HfZrSnTe₆ (P3m1, no. 156), +1.6% biaxial strain in the (11-20) plane
functional: rev-vdW-DF2
V/N: 31.6 A^3/atom